Calculated properties

isolated W(ads) on biaxially strained Cu(111) (ε = −1.5%, compressive) by r2SCAN+rVV10 (remark: not checked against measurements) → hopping diffusion barrier in the easiest direction 0.018 eV
a single Cu adatom on two layers of pseudomorphic Al on Ru(0001) by RPBE (remark: not checked against measurements; the adatom is metastable, as it's lower once it enters or rearranges the surface; the added element's arrangement is assumed) → hopping diffusion barrier in the easiest direction 0.022 eV, barrier for exchange with a surface atom 0.000 eV
adsorbed Cu monomer on Mo(110) stretched biaxially by 1.5% by r2SCAN+rVV10 (remark: not checked against measurements) → hopping diffusion barrier in the easiest direction 0.274 eV
single Mo adatom on Ta(110) with 0.25 ML In substituted into the top layer by r2SCAN+rVV10 (remark: not checked against measurements; the added element's arrangement is assumed) → hopping diffusion barrier in the easiest direction 1.381 eV, barrier for exchange with a surface atom 0.925 eV
a single Au adatom on W(110) by DFT (PBEsol) (remark: the same calculation in r2SCAN+rVV10 missed its lab check on barriers) → hopping diffusion barrier in the easiest direction 0.259 eV